crystal	symmetry	case	method	result
LuAgCd$_{3}$Se$_{5}$	P3m1	temperature: 300, bands: hse06, carriers: electrons, doping: 19	perturbation theory (r²SCAN)	high-frequency dielectric constant ε$_{∞}$ used in the AMSET calculation 6.8
Sb$_{2}$SiO$_{5}$	C2/c	-	HSE06	calculated band-gap energy 4.4 eV
YNiAl$_{2}$	Cmcm	-	r²SCAN, for the best-conducting or the mean polarisation	lowest plasmon energy ħω_p (highest-conductivity or averaged polarization) 14.77 eV
SbAsTe$_{3}$	P-3m1	temperature: 300, doping: 18	a constant relaxation time in r²SCAN	S (CRTA, n$_{e}$ = 10¹⁸ cm⁻³, T = 300 K) -478 μV/K; S (CRTA, p = 10¹⁸ cm⁻³, T = 300 K) 470 μV/K
Tc$_{2}$OsC	P-6m2	-	r2SCAN	calculated density 13.82 g/cc; E$_{compound}$ − E$_{competing}$ phases 14 meV/atom; E$_{coh}$ 7.13 eV/atom; DOS at E$_{F}$ 0.45 per eV per atom
Th$_{2}$PtC$_{2}$	I4/mmm	-	PBE	calculated density 12.36 g/cc; E$_{compound}$ − E$_{competing}$ phases 49 meV/atom; E$_{coh}$ 7.36 eV/atom; DOS at E$_{F}$ 0.32 per eV per atom
Pb$_{2}$Sc$_{2}$O$_{5}$	Pbam	-	r2SCAN	magnetic moment per atom 0.0 μ_B/atom
Li3Ni2Cu3	P-62m	-	r2SCAN	calculated band-gap energy 0.0 eV
NaLi3Zn2I8	P21/m	-	r²SCAN+rVV10	max. Brillouin FOM (n⁷p²/ρv) 462.5 10⁻⁹ m² s/kg; mean refractive index change per unit pressure 44.20 10⁻³ per GPa; maximum stress-optic coefficient 11 per TPa; max. AOFM for longitudinal acoustic waves 52.61 10⁻¹⁵ s³/kg
YNb$_{7}$Zn$_{2}$	P4/mmm	-	isotropic Eliashberg theory in r²SCAN	isotropic Eliashberg T$_{c}$ 15.6 K
PbFCl-type YOCl	-	-	HSE06	calculated band-gap energy 6.5 eV
SrPtBr$_{6}$	R-3m	-	r²SCAN+rVV10	calculated density 4.88 g/cc; E$_{compound}$ − E$_{competing}$ phases 68 meV/atom; E$_{coh}$ 3.18 eV/atom
KLiBe2F6	C2/c	-	r²SCAN, of the electrons alone, at long wavelengths	double refraction 0.007; refr. index 1.391
YbB$_{2}$S$_{4}$	I422	-	r²SCAN+rVV10	magnetic moment per atom 0.0 μ_B/atom
inverse perovskite Ba$_{3}$PbO	-	-	r2SCAN	ΔH$_{f}$ -1.6 eV/atom
SrZrN2	P4/mmm	-	r2SCAN	calculated density 5.08 g/cc; E$_{compound}$ − E$_{competing}$ phases 620 meV/atom; E$_{coh}$ 5.21 eV/atom; DOS at E$_{F}$ 0.44 per eV per atom